PBE+D3(BJ) run on 2H-PbI2 (P-3m1), sheet, 2 layers finished: mean electron mass = 0.26 m_e
GLLB-SC run on HfPtS₂Se₂ (Pm, monoclinic), nanosheet, number of layers: 2 finished: calculated band gap = 0.68 eV